First-principles data

[rev-vdW-DF2] Al(C2H5)Cp adsorbed on Al-terminated Al3Ti(110): shortest Al–Ti bond length between adsorbate and surface = 2.73 Å, shortest adsorbate-surface Al-Al bond length = 2.77 Å, shortest C–Al bond length between adsorbate and surface = 2.38 Å, longest Al–C bond in the adsorbed species = 2.26 Å, longest carbon-carbon bond length in the adsorbate = 1.54 Å
[rev-vdW-DF2] Al(CH₃)I₂ on Al-terminated gamma-TiAl(110) (remark: some starts fell apart, so it may be short-lived): shortest Al–Ti bond length between adsorbate and surface = 2.76 Å, shortest adsorbate-surface Al-Al bond length = 2.92 Å, shortest I–Al bond length between adsorbate and surface = 2.71 Å, internal Al-C bond length of the adsorbate = 1.98 Å, internal C-H bond length of the adsorbate = 1.10 Å, internal Al-I bond length of the adsorbate = 2.93 Å
[r2SCAN+rVV10] AlH3(NMe3) adsorbed on bare C54-TiSi2(001), intact molecule, surface coverage 0.64 nm^-2 (remark: the thin slab distorts; the surface is metastable, as it has a lower form): shortest bond from adsorbate Al to surface Ti = 3.01 Å, shortest bond from adsorbate Al to surface Si = 2.59 Å, shortest bond from adsorbate H to surface Ti = 1.85 Å, largest Δr(Al–H) upon adsorption = 0.184 Å, largest Δr(Al–N) upon adsorption = 0.074 Å